DFT results

Task: estimate the GGA-PBEsol result for SrPtAs2 (P2/m).
Answer: lattice constant a 4.736 Å, lattice constant b 4.031 Å, lattice constant c 4.877 Å, density 7.848 g/cm³, mean distance to the nearest neighbour 2.630 Å and β of the conventional cell 100.6 °

Task: estimate the r²SCAN result for W$_2$PtAg (Amm2, orthorhombic).
Answer: electron-phonon coupling constant λ 0.848 and electrons' mean free path at 300 K 1.821 nm

Task: estimate the GGA-PBEsol result for Sc6YInO12 (R-3) (on the lattice of Sc6YGaO12) (remark: without LO-TO splitting).
Answer: highest zone-center phonon 673 cm⁻¹

Task: estimate the GAM result for ZrTaNb$_4$N$_6$ (P$\bar{6}$m2, hexagonal).
Answer: calculated band gap 0.00 eV

Task: estimate the GGA-PBEsol result for Co4HfTaSi4 (Cmmm).
Answer: elastic Debye temperature 506.2 K

Q: What does r2SCANh give for Ba$_3$Ga$_2$O$_6$ (I4/mmm, tetragonal) (on the lattice of Sr3Ga2O6)?
A: The calculated smallest direct gap is 3.052 eV.

Q: What does GGA-PBEsol give for Ga2PAs (P3m1) (-0.5% biaxial strain in the (0001) plane)?
A: The volume is 21.2 Å³ per atom.

Q: What does DFT-LDA give for CaBi2S4 (R-3m)?
A: The volume is 24.0 Å³ per atom.